## GdZnSi (P-6m2)
PBEsol+SOC results
magnetic moment: 2.40 μB per atom